DFT results

With HSE, we obtain for Fr3KBr4 (Cmmm) (+1.5% uniaxial strain along [010]) a volume of 49.3 A^3/atom.

Calculations on SbP3Se6 (P2_1/m) with PET-OMat-S+D3(BJ) (machine-learned potential) yield a Hill shear modulus of 10.70 GPa, an isotropic Young's modulus in the Voigt–Reuss–Hill (VRH) scheme of 28.39 GPa and a Poisson's ratio (Hill) of 0.327.